Ru(acac)3 adsorbed on Ru(0001) precovered with 5.7 CO per nm², 1.59 nm² cell, acac: acetylacetonate
functional: RPBE//rev-vdW-DF2
remark: the same calculation in rev-vdW-DF2 missed its lab check on clean surfaces
energy of adsorption (negative = exothermic): 2.27 eV
change in adsorbate binding energy from the clean surface (positive = weakened, negative = strengthened): 1.22 eV

WF6 adsorbed on bare TiC(100), coverage 0.82 per nm², intact
functional: rev-vdW-DF2
remark: the same calculation in r2SCAN+rVV10 missed its lab check; at best metastable, as a reacted form is lower in r2SCAN+rVV10
adsorption energy, defined as E(adsorbate/surface) − E(surface) − E(free adsorbate): -1.84 eV

SiH₂Cl₂ adsorbed on Si-terminated IrSi(011) (axes b < a < c) carrying 10.2 preadsorbed F per nm², slab area 1.57 × 10⁻¹⁴ cm² per cell
functional: optB88-vdW//rev-vdW-DF2
remark: the same calculation in rev-vdW-DF2 missed its lab check on clean surfaces; the surface itself rearranges; the layer rearranges into a lower form than its reference; an adsorbed state may be short-lived; it may split as it lands; the layer has a lower arrangement that the search missed; the search may have missed a lower arrangement of the layer; may include a further rebuilding of the surface
energy of adsorption (negative = exothermic): -0.19 eV

SiHCl₃ on the Si-terminated (110) surface of Mo₃Si precovered with 7.4 Br/nm², slab area 1.35 × 10⁻¹⁴ cm² per cell
functional: rev-vdW-DF2
remark: this method missed its lab check on clean surfaces
energy of adsorption (negative = exothermic): -0.32 eV

dicobalt hexacarbonyl tert-butylacetylene adsorbed on hydroxylated bixbyite In2O3(111), with 3.4 bridging OH per nm², intact molecule, surface coverage 0.56 nm^-2
functional: HSE06-D3//r²SCAN+rVV10
remark: not checked against measurements; a bond of the surface opens
adsorption energy, defined as E(adsorbate/surface) − E(surface) − E(free adsorbate): -1.37 eV

CF₂ adsorbed on hydroxylated MgO(111), with 13.1 bridging OH per nm², intact molecule, surface coverage 1.09 nm^-2
functional: r²SCAN+rVV10
remark: not checked against measurements; at best metastable, as a reacted form is lower in r2SCAN+rVV10
adsorption energy, defined as E(adsorbate/surface) − E(surface) − E(free adsorbate): -0.77 eV

Al(N(CH3)2)3 adsorbed on Al/Ni-terminated NiAl(110) precovered with 3.0 (Cp) per nm², slab area 1.64 × 10⁻¹⁴ cm² per cell
functional: rev-vdW-DF2
remark: this method missed its lab check on clean surfaces
energy of adsorption (negative = exothermic): -0.82 eV

atomic N adsorbed on β-Si3N4(0001) with 6.0 Si-H and 6.0 NH per nm², adsorbate surface density 0.67 × 10¹⁸ m⁻²
functional: r²SCAN+rVV10
remark: not checked against measurements; at best metastable, as a reacted form is lower in r2SCAN+rVV10; a bond of the surface opens
adsorption energy, defined as E(adsorbate/surface) − E(surface) − E(free adsorbate): -1.78 eV
E(adsorbate/surface) − E(surface) − ½E(N₂): 3.01 eV

Ta(CH₃)₃Cl₂ adsorbed on the CH₃CH(CH₂)CH₃-precovered Al-terminated Al₃Ta(110) surface (3.6 CH₃CH(CH₂)CH₃/nm²), slab area 1.4 × 10⁻¹⁴ cm² per cell
functional: rev-vdW-DF2
remark: this method missed its lab check on clean surfaces
energy of adsorption (negative = exothermic): -0.44 eV

N₂O on (111)-oriented iridium with a preadsorbed MeCp density of 1.9 × 10¹⁴ cm⁻², slab area 1.61 × 10⁻¹⁴ cm² per cell
functional: rev-vdW-DF2
remark: this method missed its lab check on clean surfaces
energy of adsorption (negative = exothermic): -0.85 eV

RhCp(CO)2 adsorbed on Rh(211) precovered with 7.3 CO per nm², slab area 1.78 × 10⁻¹⁴ cm² per cell
functional: rev-vdW-DF2
remark: this method missed its lab check on clean surfaces
energy of adsorption (negative = exothermic): -3.48 eV

AlH3(N(CH3)3) adsorbed on Al/Sc-terminated Al3Sc(111) precovered with 2.5 Me-amd per nm², 2.03 nm² cell, Me-amd: N,N'-dimethylacetamidinate
functional: optB88-vdW//rev-vdW-DF2
remark: the same calculation in rev-vdW-DF2 missed its lab check on clean surfaces; the layer rearranges into a higher form than its reference, and a lower one may exist; it may split as it lands
energy of adsorption (negative = exothermic): -1.24 eV